Simulation summary

1. Pb2Nb2O7 in Fd-3m: DFT (LDA) computed smallest direct gap 1.125 eV
2. InCoGd4 in F-43m, #216: PBE+U volume 26.8 Å³ per atom
3. ReAg2Cl6 in R-3: rVV10 (remark: not the ground state) hole mass (harmonic mean over directions) 1.706 m_e, largest spin moment on one atom 1.741 μB
4. rock-salt germanium telluride: DFT (LDA) lattice constant a 5.867 Å, density 6.586 g/cm³, mean distance to the nearest neighbour 2.933 Å [observed: a = 6.01 Å (rocksalt), density = 6.16 g/cm³ (cubic, 298 K)]